Simulation summary

compound, space group, system, theory, remark, result
an O vacancy near the interface of amorphous Hf0.5Zr0.5O2 on amorphous SiO2, -, "0.3 Å into the amorphous Hf0.5Zr0.5O2 from interface 1, total charge 0, reaction: the O vacancy + H2 → 2 H on its cations", HISS, one path at one site in one model; the H2 is bound to the site; not checked against measurements, reverse barrier 1.48 eV
F-covered Si(100)-p(2×1) with all dimers doubly occupied (one F per dimer Si), -, "surface Si atom (bonded to 3 Si, and to N of the adsorbate; 1.4 Å below the adsorbate-free surface's top heavy atom) beside reacted ZrCp(NMe2)3 (split into C9H17FN2Zr (with F from the slab, on F) and C2H6N (on Si)), adsorbate coverage of 0.85 per nm²", r²SCAN on r²SCAN+rVV10 geometries, "other products may be lower; less sure, as electrons probably drifted into a level that the hole pulls down", "Bader charge of Si (with the core hole, counting its charge) -0.20 e"
amorphous In-Ga oxide (In:Ga = 1:1), -, "O atom (bonded to 3 In and 1 Ga; 2.85 Å from the defect) at an O vacancy holding one H (charge -1; as H on metal; the missing O was bonded to 2 In and 2 Ga; nearest metals Ga at 2.3 Å, In at 2.3 Å, Ga at 2.5 Å, In at 2.7 Å and Ga at 2.8 Å)", r²SCAN, "such values missed their lab check; a learned potential made the glass; it may ionize in a larger cell; metals trap two of the electrons, and in HSE06 such forms are almost never as stable as charge +1", quadrupole coupling C_Q of ¹⁷O -3.36 MHz; field-gradient asymmetry η 0.62
GaN(0001) at θ(Cl) = 0.75 ML with respect to top-layer Ga, -, "ligand transfer Cl* + HCOOH → HCOO* + HCl, which hands HCOO to a top Ga atom (originally bonded to 3 N and 2 Cl), 1.05 nm² supercell", rev-vdW-DF2//r²SCAN+rVV10, r2SCAN+rVV10 missed its lab check on barriers; a higher saddle may lie on the way; the polar slab has an unscreened field, activation barrier (from the adsorbed state) 1.16 eV; transition-state energy (relative to the separated reactants) 0.71 eV
"breaking of the Zr-O bond in a cluster model of ZrO2, Zr(OH)3-OZr(OH)3, on reaction with HF2⁻ in the aqueous phase", -, "1 M etchant, 6 more waters treated explicitly, bond from the metal to the incoming group forms first", ωB97M-V/C-PCM//B3LYP-D4, "this method missed its lab check; includes the metal's uptake of water; the metal may hold too few waters; forms with a further bridge, which can be much lower, were left out", Gibbs energy of the product complex relative to the separated reactants (25 °C) -197.3 kJ/mol
N2H4(ads) → 2 NH2(ads) on Rh(111) with 11.9 preadsorbed F atoms per nm², -, supercell area of 1.01 nm², harmonic transition-state theory on r²SCAN+rVV10//rev-vdW-DF2, "the same calculation in rev-vdW-DF2 missed its lab check on clean surfaces' barriers; the layer rearranges into a higher form than its reference, and a lower one may exist; the slab's lower magnetic state isn't used", "log10 of the backward rate constant in s⁻¹ (300 °C, per site at unit coverages) -2.0"
"hydroxylated bixbyite In2O3(111), OH_br density = 3.4 nm⁻² (br = bridging)", -, "reaction O-H* + SiH2(NEt2)2 → O-SiH2(NEt2)* + HNEt2 (first ligand exchange), 1.78 nm² supercell", r²SCAN+rVV10, -, zero-point correction to the reaction energy (from the separated reactants to the separated products) 0.04 eV
Pt, Fm-3m, "free-standing 0.68 nm thick (111) film, 3 atomic layers, with 7.5 O atoms/nm² adsorbed in an ordered layer on the top face, 300 K, current along [1-21]", r²SCAN on rescaled PBEsol geometries, not checked against measurements, ballistic conductance per width (Fermi level shifted by -0.2 eV) 9.49 G₀/nm; ballistic conductance per width (Fermi level shifted by -0.1 eV) 8.52 G₀/nm; ballistic conductance per width (Fermi level shifted by +0.1 eV) 9.39 G₀/nm; ballistic conductance per width (Fermi level shifted by +0.2 eV) 9.44 G₀/nm
CuAl2, "I4/mcm, #140", "Pt randomly substituted for Cu, concentration 9% on the copper sublattice, 2.9 per 100 sites overall", PBEsol, -, "root-mean-square displacement of the atoms from their lattice sites 0.04 Å; largest principal strain against the perfect crystal at equal volume (in any cell, uncertain by up to 2 points) 0.7 %"
PtF6 + CH3OH → Pt(CH3O)F5 + HF (gas-phase protonolysis), -, -, transition-state theory with Eckart tunneling on ωB97M-V//ωB97X-D3(BJ), "this method missed its lab check on rates; in ωB97M-V at 300 °C it's limited by collisions, so only an upper bound; overstated, as the saddle lies below the reactants; strong spin-orbit coupling is left out", "log10 of the rate constant in cm³ molecule⁻¹ s⁻¹ (100 °C, high-pressure limit) -9.4; log10 of the rate constant in cm³ molecule⁻¹ s⁻¹ (200 °C, high-pressure limit) -9.3; log10 of the rate constant in cm³ molecule⁻¹ s⁻¹ (300 °C, high-pressure limit) -9.3; log10 of the rate constant in cm³ molecule⁻¹ s⁻¹ (400 °C, high-pressure limit) -9.3"
gas-phase protolysis Ni(acac)2 + CH3CH(CH3)OH → Ni(CH3CH(CH3)O)(acac) + Hacac, -, "Hacac: acetylacetone (enol), acac: acetylacetonate", ωB97X-D3(BJ), a ground state's spin is unsure, Ni-O distance (reacting bond in the first reactant) 1.93 Å; Ni-O Mayer bond order (reacting bond in the first reactant) 1.03; Hirshfeld charge on the Ni in the first reactant 0.42 e
polar orthorhombic (Pca21) HfO2 with La on 12.5% of the cation sites and compensating vacancies on 3.12% of the O sites, -, "clamped to the polar phase's (001) plane at 0% biaxial strain, in its own lowest orientation, one quasi-random Hf28La4O62 cell", PBEsol, not checked against measurements, shortest edge of the pseudocubic cell 5.091 Å; middle edge of the pseudocubic cell 5.140 Å; longest edge of the pseudocubic cell 5.261 Å
reaction HCl* + O* → OH* + Cl* on Si-terminated ZrSi2(021) (axes c < a < b), -, -, RPBE//rev-vdW-DF2, -, activation barrier from the separately adsorbed reactants 0.06 eV
wurtzite AlN, P63mc, "interstitial Co, charge +1, 2 unpaired electrons, no free-carrier scattering, averaged over directions", r²SCAN + T-matrix and Boltzmann transport, this method missed its lab check on dopants that give free carriers; the defect's scattering is probably a little low; leaves out scattering by the defect's spin or reorientation, threshold defect concentration (lowering the lattice thermal conductivity at 300 K by 10%) 5.2e+18 cm⁻³; threshold defect concentration (lowering the lattice thermal conductivity at 300 K by 50%) 7.6e+19 cm⁻³
SiO2/4H-SiC(1-100) stack, -, added C atom (bonded to 4 C at 1.66 to 1.73 Å; 2.0 Å into the 4H-SiC from the interface) at C on Si's site (charge 0; 2.0 Å into the 4H-SiC from the interface) in a stack, HSE06 ΔSCF, atoms' shifts narrowly missed their lab check; one small model of the interface, core-level C 1s binding-energy shift (relative to the mean line inside the 4H-SiC without the defect) 3.73 eV
a-In–Ga–Zn–O with cation ratio In:Ga:Zn = 3:2:1, -, "In atom (bonded to 6 O at 2.11 to 2.28 Å) (the lower in coupling of 2 such), non-defective cell, melt-quench realization 5", HSE06 on r²SCAN geometries, "such values missed their lab check, which had only other elements; a learned potential made the glass", quadrupole coupling C_Q of ¹¹⁵In 87 MHz
V_O near the a-La2O3/a-SiO2 interface, -, "d = 4.0 Å from interface 2 into a-La2O3, local coordination 4 × La", r²SCAN, one site in one model; the glass itself may hold the carrier; the defect moves or rebonds away from this site; not converged with the cell's size; a lower structure may be missing; the same calculation in HSE06 missed its lab check, transition level above valence band of amorphous La2O3 (+2/0) 2.84 eV
amorphous In-Zn oxide (In:Zn = 1:2), -, "O atom (bonded to 2 In and 1 Zn; to 3 In and 1 Zn without the defect; 3.85 Å from the defect) at interstitial H (charge +1; as a hydroxyl; nearest metals Zn at 2.4 Å, Zn at 2.5 Å, Zn at 2.5 Å, In at 2.6 Å and Zn at 2.6 Å)", r²SCAN, "such values missed their lab check; a learned potential made the glass; the sign means little, as η is near 1", quadrupole coupling C_Q of ¹⁷O -2.15 MHz; field-gradient asymmetry η 0.99
"N transport along the coincidence interface of Ru(0001) with TiN(111), Ti-terminated", -, "16:13 supercell match, relative rotation 13.9°, with the strain (0.3% and 0.3%) applied to TiN", r²SCAN, this method missed its lab check; an idealized interface, migration barrier of the interstitial N (along [2-1-10]) 2.56 eV; migration barrier of the interstitial N (along [01-10]) 2.56 eV
amorphous In-Ga mixed oxide with a molar In-to-Ga ratio of 2:1, -, "O atom (bonded to 3 Ga; 3.38 Å from the defect) at interstitial H (charge -1; as a hydroxyl; nearest metals Ga at 2.4 Å, In at 2.7 Å, In at 2.8 Å, Ga at 2.8 Å and In at 3.0 Å)", LAK on r²SCAN geometries, "such values missed their lab check; a learned potential made the glass; it may ionize in a larger cell; metals trap two of the electrons, and in HSE06 such forms are almost never as stable as charge +1", quadrupole coupling C_Q of ¹⁷O 5.05 MHz
water attack facilitated by H3PO4(aq) on the SiN_x model cluster Si(OH)3-NHSi(NH2)3 with rupture of the Si–N bond, -, "3 additional explicit H₂O, etchant at 1 mol L⁻¹, associative reaction path", ωB97M-V/SMD//B3LYP-D4, this method missed its lab check, electronic energy of the third intermediate relative to the separated reactants (adduct) -72.3 kJ/mol; electronic energy of the fourth transition state relative to the separated reactants (Si-N breaks and H transfer) -52.5 kJ/mol; electronic energy of the product complex relative to the separated reactants -118.8 kJ/mol
near-interface In vacancy at Al2O3 on cation-terminated In0.5Ga0.5As(001), -, "9.3 Å into the In0.5Ga0.5As from interface 2, the lower cation-terminated (001) face of In0.5Ga0.5As against Al2O3, at a site bonded to 4 As", HSE06, one site in one model; one charge is only metastable; this method missed its lab check, transition level above valence band of In0.5Ga0.5As (-2/-3) 0.64 eV; transition level below conduction band of In0.5Ga0.5As (-2/-3) -0.12 eV; transition level above valence band of amorphous Al2O3 (-2/-3) 2.51 eV; transition level below conduction band of amorphous Al2O3 (-2/-3) 2.93 eV
"single Ru adatom at an A step (with a square microfacet), with Ni in every third site of its edge, of Ru(0001)", -, -, r²SCAN+rVV10, this method missed its lab check on metal adatoms; functionals disagree on its spin; the slab's magnetism may be an artefact; the added element's arrangement is assumed, "adsorption energy at the step's foot, from the free atom (negative if bound) -6.308 eV"
HfO2/Si(001) interface, -, Hf atom (bonded to 5 O at 1.96 to 2.15 Å; 3.7 Å from the defect's centre; 2.3 Å into the amorphous HfO2 from the interface) at a Si vacancy (charge 0; 0.4 Å into the Si from the interface) in a stack, PBEsol ΔSCF on HSE06 geometries, atoms' shifts narrowly missed their lab check; one small model of the interface; the frozen core made Hf's shifts 21% too large in test molecules, core-level Hf 4f binding-energy shift (relative to the same atom without the defect) 0.27 eV; initial-state part of the Hf 4f shift (relative to the same atom without the defect) 0.41 eV; final-state (screening) part of the Hf 4f shift (relative to the same atom without the defect) -0.14 eV